ordered YOBr0.5Cl0.5 [P4mm, no. 99] by HSE06 -> computed E_gap 6.03 eV